Simulation summary

amorphous InGaO_x (In/Ga = 1/2), In atom (bonded to 5 O and 1 H; to 6 O without the defect; 1.94 Å from the defect) at an O vacancy holding one H (charge +1; as H on metal; the missing O was bonded to 1 In and 2 Ga; nearest metals Ga at 1.7 Å, In at 2.0 Å, Ga at 2.6 Å, Ga at 3.3 Å and In at 3.4 Å) / HSE06 on r²SCAN geometries (remark: such values missed their lab check, which had only other elements; a learned potential made the glass) / indium-115 quadrupolar coupling C_Q: -323 MHz
amorphous InGaO_x (In/Ga = 3/1), In atom (bonded to 6 O at 2.08 to 2.44 Å), pristine structure from quench run 8 / HSE06 on r²SCAN geometries (remark: such values missed their lab check, which had only other elements; a learned potential made the glass) / indium-115 quadrupolar coupling C_Q: 183 MHz